Calculated properties

[AM05] BaGe2Rh3 (P6/mmm, no. 191): volume = 18 Å³ per atom
[PET-OMat-S (machine-learned potential)] CoPdSi2Zr (F222, no. 22), F222-ordered: transverse speed of sound in a polycrystal = 3.166 km/s, elastic Debye temperature = 429.7 K
[PBEsol] PbCd2SeTe2 (P3m1): formation energy = -0.3 eV per atom
[r²SCAN] Co3MnPt2 (C2/m, no. 12) (remark: doubtful): volume = 13 Å³ per atom
[PBEsol] full-Heusler Ru2SiTi, under uniaxial strain of +0.5% in the [110] direction: volume = 13 Å³ per atom
[sX-LDA] C7H6N2 (P21), at 1.5 GPa: calculated smallest direct gap = 4.022 eV
[r²SCAN] La4Pd3Rh (P-1, no. 2), ordered, space group P1, 25% unlike pairs: density = 8.073 g/cm³, mean distance to the nearest neighbour = 2.958 Å, lattice constant a = 7.457 Å, lattice constant b = 7.461 Å, lattice constant c = 7.952 Å
[MS1] MnCo (Pm-3m): density of states within about 0.2 eV of the Fermi level = 0.692 states/eV per atom, mean Fermi velocity = 3.839 10⁵ m/s, spin polarisation near the Fermi level = 79.78 %, largest spin moment on one atom = 3.012 μB
[r²SCAN] Al2IrMg4Pt (P-6m2, no. 187): formation energy = -0.7 eV per atom
[TPSSh] tellurium trioxide (R-3c, no. 167), +2.25% [1-100]/[11-20] shear strain: calculated smallest direct gap = 2.479 eV
[rVV10] WMo2S3Se3 (Cm): formation energy = -0.8 eV per atom
[HSE06] C6HfMo2Si3 (P3m1, no. 156) (remark: doubtful: it includes the strain energy of another functional's geometry): formation energy = 0.2 eV per atom
[vdW-DF2] AgCuGa2V4 (Pm, no. 6): density of states within about 0.2 eV of the Fermi level = 0.687 states/eV per atom
[r²SCAN] K2O4PTl (Imm2, no. 44): formation energy = -2.2 eV per atom
[r²SCAN] OS3Sc2Sr (Cmc21, no. 36), +2.25% (001) biaxial strain, out-of-plane dimension fixed: calculated smallest direct gap = 1.686 eV
[LAK] MoSeSnTe3 (P-6m2, no. 187): density of states within about 0.4 eV of the Fermi level = 0.286 states/eV per atom